{"formula": "clean Cu(111)", "case": "reaction Ru(dmpd)2 → C14H21Ru* + H* (by C-H scission; Ru(dmpd)2 = bis(2,4-dimethylpentadienyl)ruthenium) at a full inhibitor layer of aniline (bound by aniline → C6H6N* + ½ H2; 5.4 per nm²), less one molecule per cell,, 1.48 nm² cell", "xc": "rev-vdW-DF2//r2SCAN+rVV10", "remark": "not checked against measurements; a product has no bond to the surface, and might desorb", "ΔE, separated reactants → adsorbed products [eV]": 1.10}
{"formula": "amorphous SiO₂ surface bearing 4.1 OH groups per nm²", "case": "reaction O-[C4H12NSi]* + Mo(NMe2)4 → O-Mo(NMe2)3* + [C4H12NSi]NMe2 (Mo(NMe2)4 = tetrakis(dimethylamido)molybdenum) at a full inhibitor layer of bis(dimethylamino)dimethylsilane (bound by SiMe2(NMe2)2 + H* → SiC4H12N* + C2H7N; 2.1 per nm²), 1.45 nm² cell", "xc": "optB88-vdW//r2SCAN+rVV10", "remark": "not checked against measurements; its electronic state is in doubt; one patch of a glass that a learned potential made; the slab has a lower form", "ΔE, separated reactants → adsorbed products [eV]": 0.72}
{"formula": "clean W(110)", "case": "reaction [C2H6N]* + WF6 → F* + [C2H6N]WF5 at a full inhibitor layer of bis(dimethylamino)dimethylsilane (bound by SiMe2(NMe2)2 → SiC4H12N* + C2H6N*; 1.3 per nm²), 1.48 nm² cell", "xc": "r2SCAN+rVV10", "remark": "not checked against measurements; other bonds change too", "ΔE, separated reactants → adsorbed products [eV]": -1.34, "reaction energy from the separated reactants to the separated products [eV]": 0.37}
{"formula": "clean Co(0001)", "case": "reaction Co(CO)3(NO) → Co(CO)2(NO)* + CO*, 0.84 nm² cell", "xc": "rev-vdW-DF2//r2SCAN+rVV10", "remark": "not checked against measurements", "ΔE, separated reactants → adsorbed products [eV]": -2.58}
{"formula": "clean Ru(0001)", "case": "reaction Cu(hfac)2 → C10HCuF12O4* + H* (by C-H scission; Cu(hfac)2 = bis(hexafluoroacetylacetonato)copper) at a full inhibitor layer of (dimethylamino)trimethylsilane (bound by SiMe3(NMe2) → SiC5H14N* + ½ H2; 1.9 per nm²), 1.57 nm² cell", "xc": "r2SCAN+rVV10", "remark": "not checked against measurements; the inhibitors move aside, over an unknown barrier", "ΔE, separated reactants → adsorbed products [eV]": -1.13}
{"formula": "amorphous MoO₃, OH coverage 4.1 nm⁻² (native MoOx model)", "case": "reaction C6H11O* + H2O → C6H12O + OH* at a full inhibitor layer of 3-hexyne (bound by hexyne + H* → C6H11*; 2.7 per nm²), 1.46 nm² cell", "xc": "optB88-vdW//r2SCAN+rVV10", "remark": "r2SCAN+rVV10 missed its lab check on layers' densities and losses; one patch of a glass that a learned potential made; the reference surface relaxed to a lower form", "ΔE, separated reactants → adsorbed products [eV]": -0.11, "reaction energy from the separated reactants to the separated products [eV]": 0.78, "by-product desorption energy [eV]": 0.89}
{"formula": "amorphous HfO₂ surface bearing 6.7 OH groups per nm²", "case": "reaction O-H* + HfCpCl3 → O-Hf(C5H5)Cl2* + HCl (HfCpCl3 = trichloro(cyclopentadienyl)hafnium) at a full inhibitor layer of aniline (bound by aniline + OH* → C6H6N* + H2O; 4.2 per nm²), 1.19 nm² cell", "xc": "ωB97M-V//r2SCAN+rVV10", "remark": "not checked against measurements; one patch of a glass that a learned potential made", "reaction energy from the separated reactants to the separated products [eV]": 2.01}
{"formula": "bare TiN(100)", "case": "reaction [C2H4S2]H* + Ru(EtCp)2 → [C2H4S2]Ru(EtCp)* + EtCpH (Ru(EtCp)2 = bis(ethylcyclopentadienyl)ruthenium) at a full inhibitor layer of 1,2-ethanedithiol (bound by ethanedithiol → C2H5S2* + ½ H2; 3.4 per nm²), 1.78 nm² cell", "xc": "rev-vdW-DF2//r2SCAN+rVV10", "remark": "not checked against measurements; other bonds change too; the reference layer relaxed to a lower form", "ΔE, separated reactants → adsorbed products [eV]": 0.57, "reaction energy from the separated reactants to the separated products [eV]": 0.31}
{"formula": "Cu2O(100) with 5.6 bridging OH per nm² (a model of copper's native oxide), carrying the product of O-H* + Ru(dmpd)2 → O-Ru(dmpd)* + Hdmpd", "case": "reaction Ru(dmpd)* + H2 → RuH(dmpd)* + H* (with that H on an atom that held the fragment), 1.43 nm² cell", "xc": "rev-vdW-DF2//r2SCAN+rVV10", "remark": "not checked against measurements; the precursor's own reaction is doubtful; the reference surface relaxed to a lower form", "energy of the adsorbed products relative to the separated reactants, with surface annealing [eV]": -0.22}
{"formula": "Mo(110) surface covered by half a monolayer of oxygen on triply coordinated sites in a (2×1) pattern", "case": "reaction Hf(NEtMe)4 → C12H31HfN4* + H* (by C-H scission, on the surface's metal atoms; Hf(NEtMe)4 = tetrakis(ethylmethylamido)hafnium), 1.12 nm² cell", "xc": "optB88-vdW//r2SCAN+rVV10", "remark": "not checked against measurements; other bonds change too", "ΔE, separated reactants → adsorbed products [eV]": -2.72}
{"formula": "Si(100)-(2×1), with one H on each dimer atom, carrying the product of MoOCl4 → MoOCl3* + Cl* (opening one of the surface's Si-Si bonds)", "case": "reaction MoCl3(μ-O)* + H2 → MoHCl2(μ-O)* + HCl, 1.18 nm² cell", "xc": "HSE06-D3(BJ)//r2SCAN+rVV10", "remark": "not checked against measurements; other bonds change too; the precursor's own reaction is doubtful", "ΔE, separated reactants → adsorbed products [eV]": 0.53, "by-product desorption energy [eV]": 0.34}
{"formula": "distorted cubic TaN(100), bare", "case": "reaction Mo(C6H6)2 → C12H11Mo* + H* (by C-H scission, on the surface's metal atoms), 1.54 nm² cell", "xc": "optB88-vdW//r2SCAN+rVV10", "remark": "not checked against measurements; a structure isn't fully relaxed; its electronic state is in doubt; the ideal slab's distortion is peculiar to this cell", "energy of the adsorbed products relative to the separated reactants, with surface annealing [eV]": -2.79}
{"formula": "amorphous Si3N4 with 4.3 NH2 and 4.3 NH per nm²", "case": "reaction N-H* + HfCl4 → N-HfCl3* + HCl at a full inhibitor layer of (3-aminopropyl)triethoxysilane (bound by APTES → SiC9H22NO3* + H*; 1.7 per nm²), less one molecule per cell,, 1.16 nm² cell", "xc": "ωB97M-V//r2SCAN+rVV10", "remark": "not checked against measurements; its edge-sharing tetrahedra may be unusually reactive; one patch of a glass that a learned potential made; the slab has a lower form", "ΔE, separated reactants → adsorbed products [eV]": -1.86}
{"formula": "Si₀.₅Ge₀.₅(100) surface in which each Si–Ge dimer has OH on Si and H on Ge, with the OH alternating between the two sides of the row", "case": "reaction O-[C3H9Si]* + Hf(NMe2)4 → O-Hf(NMe2)3* + [C3H9Si]NMe2 (Hf(NMe2)4 = tetrakis(dimethylamido)hafnium) at a full inhibitor layer of (dimethylamino)trimethylsilane (bound by SiMe3(NMe2) + H* → SiC3H9* + C2H7N; 3.3 per nm²), less one molecule per cell,, 1.22 nm² cell", "xc": "r2SCAN+rVV10", "remark": "not checked against measurements; one random arrangement of the alloy", "ΔE, separated reactants → adsorbed products [eV]": 0.40, "reaction energy from the separated reactants to the separated products [eV]": -0.28}